[r2SCAN+rVV10//rev-vdW-DF2] dissociation of I from adsorbed SiI3OC(CH3)(CHC(CH3)(O)), leaving SiI2OC(CH3)(CHC(CH3)(O))* with I* also adsorbed, on the Co/Si-terminated (110) facet of CoSi2 (remark: the same calculation in rev-vdW-DF2 missed its lab check; a lower, chelated state may have been missed; the saddle has no imaginary mode on a rigid slab): energy barrier for the surface reaction from the adsorbed initial state = 0.42 eV
[G0W0@ωB97X-D3(BJ)//ωB97X-D3(BJ)] gaseous SiPhCl3, name: trichloro(phenyl)silane: E_B of occupied level 13 (numbered from the HOMO, degenerate levels grouped) = 15.6 eV, E_B of occupied level 14 (numbered from the HOMO, degenerate levels grouped) = 15.9 eV, E_B of occupied level 15 (numbered from the HOMO, degenerate levels grouped) = 17.2 eV, E_B of occupied level 16 (numbered from the HOMO, degenerate levels grouped) = 18.1 eV, E_B of occupied level 17 (numbered from the HOMO, degenerate levels grouped) = 20.0 eV
[r2SCAN+rVV10] hydroxylated α-Al2O3(0001) (15.3 bridging OH/nm²), band of the symmetric C-H stretch of CH2 bonded to two C (one mode per cell) at the reacting site after the step Ru(chd)(CO)3 → Ru(chd)(CO)2* + CO (chd = 1,3-cyclohexadiene), 1.4 nm² per periodic cell (remark: not checked against measurements; the product may have lower forms): surface-normal component of the infrared intensity per cell = 50 km/mol
[PBEsol] copper [Fm-3m, cubic], random substitution of copper by hafnium, concentration of 2.9 per 100 host sites: g(E_F), electronic density of states per atom at the Fermi level = 0.33 states/(eV atom)
[ωB97M-V//r2SCAN+rVV10] fluorine-terminated m-HfO2(-111) with a F surface density of 18.3 nm⁻², reaction Hf* + 4 F* + 4 Sn(acac)2(g) → Hf vacancy + Hf(acac)4(g) + 4 SnF(acac)(g) at a top Hf atom (originally bonded to 6 F; already out on the surface, 6.3 Å from its lattice site), reconstructed surface, 1.31 nm² cell (remark: r2SCAN+rVV10 missed its lab check on which materials etch; the surface has many rebuilt forms, and lower ones may exist; the surface is metastable, as it has a lower form): overall reaction energy per removed atom = 1.56 eV
[TASK] missing oxygen atom near the interface of o-Hf0.5Zr0.5O2(100) on a-SiO2, within orthorhombic-phase Hf0.5Zr0.5O2 at a distance of 1.8 Å from interface 1 (remark: one site in one model; the defect moves or rebonds away from this site; the same calculation in HSE06 missed its lab check): trap energy above the o-Hf0.5Zr0.5O2 valence band maximum, +2/0 transition = 4.54 eV
[optB86b-vdW] vertically stacked bilayer of SnSSe over PtSe2 (SnSSe ordered Se-Sn-S from below) at the midway point between AbC AbC and AbC BcA stacking, bottom-up stacking notation, uppercase anions, strained into a commensurate 1×1 cell (remark: not checked against measurements; sensitive to the choice of valence shells): ΔE relative to AbC AbC stacking = 21.84 meV per unit cell, vertical distance between the nearest atomic planes of adjacent layers = 3.035 Å
[r2SCAN] platinum dialuminide [Fm-3m, cubic], fluorite-type structure, uniaxial strain normal to (110), lateral lattice fixed: small-strain constrained modulus = 205 GPa
[rev-vdW-DF2 on r2SCAN+rVV10 geometries] amorphous phase of MgSiO3, one Kr atom, at one cell's bottleneck, in a ring of 3 Mg, 2 Si and 5 O atoms, centred 1.49 Å from the nearest atom of the undisturbed glass, closest contact Kr to O 2.55 Å (remark: not checked against measurements; a learned potential made the glass; bonds of the glass change; one of the path's saddles is unconfirmed, so the barrier may be too low; a lower path may be missing): E_TS − E_gas for permeation (TS: highest point of the easiest path through the glass, gas: free-gas reference state) = 4.43 eV, overall diffusion barrier along the optimal minimum-energy path (MEP) through the glass, referenced to the lowest-energy site = 3.59 eV
[r2SCAN] low-density non-crystalline InGaZnO4 (mass density 4.75 g/cm³), In atom (bonded to 5 O; 3.20 Å from the defect) at an O vacancy (charge +2; the missing O was bonded to 2 In and 1 Ga; nearest metals Ga at 2.1 Å, In at 2.3 Å, In at 3.2 Å, In at 3.2 Å and Zn at 4.0 Å) (remark: not checked against measurements; a learned potential made the glass; includes a lasting rearrangement of the glass; without the cell's charged background, about 0.2 eV higher per unit of positive charge; with the core hole its sign may differ): initial-state In 1s binding energy relative to the average for indium in the defect-free film = -0.14 eV, defect-induced initial-state shift in the In 1s binding energy of the same atom = 0.01 eV
[RPBE on r2SCAN geometries] GaN [P63mc], recoiling N atom, wurtzite structure, bonded to 4 Ga, 192-atom cell at 0 K, kicked along [-0.37 1 -0.63 0.32], 20° from pointing at a bonded neighbour, on a line that passes 0.7 Å from the Ga atom 1.8 Å ahead, one trajectory after a recoil of 29.7 eV (remark: not checked against measurements; may depend on the k-points and the cell's size): maximum potential energy along the trajectory relative to the perfect crystal = 22.13 eV
[HSE06 on r2SCAN geometries] amorphous In-Ga mixed oxide with a molar In-to-Ga ratio of 1:2, Ga atom (bonded to 4 O; 2.91 Å from the defect) at an O vacancy holding two H (charge +2; as one H on metal and a hydroxyl; the missing O was bonded to 2 In and 1 Ga; nearest metals Ga at 1.9 Å, In at 2.3 Å, In at 2.4 Å, In at 3.4 Å and Ga at 3.5 Å) (remark: such values missed their lab check; a learned potential made the glass; includes a lasting rearrangement of the glass): ⁷¹Ga quadrupolar coupling constant C_Q = 8.3 MHz
[r2SCAN with HSE06 band edges] InAlP2 [P-4m2], Fe on In's site (remark: less sure for a partly filled d or f shell; this method missed its lab check): ε(0/−1) − E_v = 1.12 eV, E_c − ε(0/−1) = 1.14 eV
[r2SCAN] amorphous Ga-Zn oxide (Ga:Zn = 1:1), O atom (bonded to 1 Ga and 2 Zn; 3.59 Å from the defect) at an O vacancy with one H 2.8 Å away (charge -1; as H on metal; the missing O was bonded to 2 Ga and 1 Zn; the metals nearest to the vacant site are Ga at 1.5 Å, Zn at 1.9 Å, Ga at 2.1 Å, Zn at 3.3 Å and Ga at 3.4 Å) (remark: not checked against measurements; a learned potential made the glass; metals trap two of the electrons; without the cell's charged background, about 0.2 eV higher per unit of positive charge; with the core hole its sign may differ): initial-state O 1s binding energy relative to the average for oxygen in the defect-free film = -0.31 eV, defect-induced initial-state shift in the O 1s binding energy of the same atom = -0.04 eV
[r2SCAN+rVV10] Pca2₁ HfO2 with 6.25% Y on cation sites, compensated by vacancies on 1.56% of O sites, Hf30Y2O63 SQS (one configuration), (111) film strained biaxially by +2%, collective polarization reversal with role reversal of polar and spacer layers (remark: another path to the same state is lower): volume per cation site at the transition state = 35.60 Å^3, calculated band gap (at the transition state) = 4.02 eV
[PBEsol on HSE06 geometries] C [Fd-3m], Be on C's site next to interstitial C, charge -1, spin 1/2, about C1 symmetry, nucleus: Be with 5 C at 1.59 to 1.82 Å, part of the defect, 1.59 Å from the atom with the most spin (remark: this charge is never the stable one): isotropic part of the beryllium-9 hyperfine coupling tensor = 2.09 MHz, axial hyperfine constant (A∥ − a_iso)/2 of the ⁹Be nucleus = -0.78 MHz, ⁹Be nuclear quadrupolar coupling constant C_Q = 1.17 MHz, Voronoi spin population of the atom = 0.014 electrons